Simulation summary

## Sn2TiO4 (space group P42/mbc), Ca substituting for Sn, 1 in 8
r2SCAN meta-GGA results
remark: doubtful: it includes the strain energy of another functional's geometry
energy of substitution: -3.51 eV

## cobalt metaborate (CoB₂O₄) (space group C2/c, monoclinic), substitutional Sb on the Co site (Sb_{Co}), with 12.5% antimony
r2SCAN meta-GGA results
remark: not the ground state
theoretical energy gap between occupied and unoccupied states: 0.241 eV

## CrRu5Si4 (space group P4/mmm), (110) surface, 8.2 Å film
r2SCAN meta-GGA results
remark: not the ground state
magnetic moment per atom: 0.22 Bohr magnetons per atom

## La₆Ge₂AsTe₃ (space group P-1, triclinic), neutral Ge interstitial (Geᵢ), 36-atom supercell
r2SCAN+D3(BJ)-ATM results
N(E) within ~0.4 eV of E_F: 0.297 states/eV per atom

## Li₂Al₂SeTe₃ (space group C2, monoclinic)
DFT (PBEsol) results
mean separation ⟨d⟩ between aluminum and its 4 closest neighbors: 2.567 angstrom

## HfGe₂Si₃N₈ (space group C2/m, monoclinic)
DFT (PBEsol) results
theoretical widest band gap in the vicinity of the Fermi level: 1.138 eV
theoretical energy gap between occupied and unoccupied states: 1.138 eV

## Pb₂CGe (space group R3m, rhombohedral), substitutional N on the C site (N_{C}), with 14.3% nitrogen
r2SCAN meta-GGA results
length of lattice vector a: 4.106 angstrom
c-axis length: 20.82 angstrom
⟨d⟩ from the doped site to its 4 NNs: 2.423 angstrom
ΔV_atom/V_atom: 0.498 %

## Sc₂Pd₃Sn₂ (space group R3m, rhombohedral)
r2SCAN meta-GGA results
cell volume per atom: 19.2 Å³ per atom

## dilithium disulfide (LiS) (space group Fmmm, orthorhombic)
r2SCAN meta-GGA results
effective mass of electrons: 0.58 m₀

## MgZrPtPd(110) surface (space group F-43m, cubic), d_slab = 9.2 Å
DFT (PBEsol) results
γ_surf: 1.48 J/m2

## Ni₃Cu(110) surface (space group P4/mmm, tetragonal), d_slab = 7.0 Å
DFT (PBEsol) results
electron work function: 4.97 eV

## Nb6RhNi (space group Pm-3), neutral Ni-on-Rh antisite, 32-atom cell, from the pure elements
SCAN results
remark: doubtful: it includes the strain energy of another functional's geometry
E_form: 1.18 eV

## Ca2MnI6, Co substituting for Mn in a sheet, 1 in 4
DFT (PBEsol) results
EA: 5.47 eV

## Ba₂Au₃Ga₄Ge (space group P-4m2, tetragonal), neutral Ge on the Au site (Ge_{Au}) (4-fold site), 30-atom supercell
TASK results
N(E) within ~0.4 eV of E_F: 0.395 states/eV per atom

## Ti₄Mo₃ (space group R-3m, rhombohedral)
r2SCAN meta-GGA results
N(E) within ~0.2 eV of E_F: 1.505 states/eV per atom

## SrGeF (space group R-3m, rhombohedral)
DFT (PBEsol) results
softest optical mode frequency at q = 0 (negative if unstable): 89.48 1/cm

## Ta₃Se₄ (space group P6₃/m, hexagonal)
PET-OMat-S (machine-learned potential) results
heat of formation: -0.73 eV atom⁻¹

## AgCu₄ (space group C2/m, monoclinic), substitutional Co on the Cu site (Co_{Cu}), 1-in-24 replacement
r2SCAN+rVV10 results
N(E) within ~0.4 eV of E_F: 0.286 states/eV per atom
spin polarization near E_F: -5.68 %
total magnetic moment per cell: 1.932 μ_B
max. atomic spin moment m_s: 1.947 μ_B

## 1T-niobium(IV) sulfide (space group P-3m1, trigonal), substitutional Li on the Nb site (Li_{Nb}), 1-in-9 replacement
HISS results
N(E) within ~0.4 eV of E_F: 0.327 states/eV per atom

## Pt₃In₂Sb(010) surface (space group Cmcm, orthorhombic), d_slab = 10.6 Å
r2SCAN meta-GGA results
average nearest-neighbor distance: 2.693 angstrom
film thickness measured between the outermost atomic centers: 9.613 angstrom
shortest nearest-neighbor distance: 2.656 angstrom

## GaAl₃Sb₄ (space group P3m1, trigonal)
HSE06 hybrid DFT results
theoretical widest band gap in the vicinity of the Fermi level: 1.124 eV
theoretical energy gap between occupied and unoccupied states: 1.124 eV

## WPtAu (space group P4/nmm)
DFT (PBEsol) results
N(E) within ~0.4 eV of E_F: 0.428 states/eV per atom

## Ca₄YSe₅ (space group I4/mmm, tetragonal)
DFT (PBEsol) results
heat of formation: -2.01 eV atom⁻¹

## SrPd2Al (space group Pmmn)
HSE06 hybrid DFT results
N(E) within ~0.2 eV of E_F: 0.264 states/eV per atom